Formula; Space group; Case; Theory; Formation energy [eV per atom]
CeZr11O24; P1; -; r²SCAN; -3.7
HgPb3; P4/mmm; -; r²SCAN; 0.0
ScV2O6; C2/m; -; r2SCAN+U; -2.8
Ta2Se; P4/nmm; -; r2SCAN+rVV10; -0.5
In2S; R-3m; -; r2SCAN+rVV10; -0.4
SrMn2F6; P-31m; -; r2SCAN+U+rVV10; -3.3
Fe3Co4Ge2; P-3m1; -; r²SCAN; -0.2
CaCu5; P6/mmm; NM calculation; r²SCAN; -0.1
Zn4Fe4Rh3TiO16; C2/c; -; HSE06; -1.6
EuMn7O12; Im-3; -; r²SCAN; -2.2
Ag24CoSb7O32; P1; -; r²SCAN; -0.7
Ag16Sn7TaTe16Se8; Pm; -; r2SCAN+rVV10; -0.1
BaMg40Zn7N32; Imm2; -; r2SCANh; -0.7
Mg6TiO8; Fm-3m; -; HSE06; -2.9
MnP-type PdGe; -; -; r²SCAN; -0.4
SrZrP2; R-3m; -; r²SCAN; -1.4